Computed values

tetragonal Ba3LaO4 in No. 139
functional: DFT (r2SCAN)
real part of the dielectric function at 633 nm: 1.3
imaginary part of the dielectric function at 633 nm: 0.40

orthorhombic La6PtAu5 in No. 71
functional: DFT (r2SCAN)
real part of the dielectric function at 633 nm: -6.1
imaginary part of the dielectric function at 633 nm: 19